Computed values

[r2SCAN+rVV10 with PBEsol's Born charges and ε∞] Ba₃Zr₂O₇ member of the Ruddlesden-Popper homologous series, (001) film at +2% biaxial strain, space group Cmcm, the ideal Ruddlesden-Popper cell's axes a ≤ b, single domain at 0 K and fixed strain (remark: not checked against measurements): isotropic average of the static dielectric tensor = 61.4, out-of-plane ε(0) = 21.4, static dielectric constant along a = 81.3, static dielectric constant along b = 81.3, zero-frequency relative permittivity for E ∥ c = 21.4
[HSE06] Nb₂Se₃ (P2₁/m), r2SCAN structure, axes b < a < c: resistivity-mean free path product ρλ in the constant-λ approximation (from the orientationally averaged conductivity) = 53.2 ×10⁻¹⁶ Ω m²
[harmonic transition-state theory on rev-vdW-DF2] the reaction MoO2Cl2* + H* → MoO2Cl* + HCl* on Mo(110) precovered with 10.7 H per nm², 1.12 nm² cell (remark: this method missed its lab check on clean surfaces' barriers; the layer rearranges into a higher form than its reference, and a lower one may exist; it may split as it lands; only an estimate, as no saddle converged; may be too fast, as any rise to the separated fragments isn't counted): log10 of the forward rate constant in s⁻¹ at 200 °C, per site at unit coverages = -7.4, log10 of the forward rate constant in s⁻¹ at 300 °C, per site at unit coverages = -3.3, log10 of the forward rate constant in s⁻¹ at 400 °C, per site at unit coverages = -0.5
[r2SCAN + a Boltzmann size-effect model] AlTi₃C₂ (P6₃/mmc), (0001) top surface, current in that plane and perpendicular to [11-20], single crystal with fully diffuse surfaces (remark: not checked against measurements; its bulk resistivity comes from a calculation that missed its lab check): thin-film resistivity at 295 K and 5 nm thickness = 17.5 μΩ-cm, thin-film resistivity at 295 K and 10 nm thickness = 14.8 μΩ-cm, thin-film resistivity at 295 K and 20 nm thickness = 13.4 μΩ-cm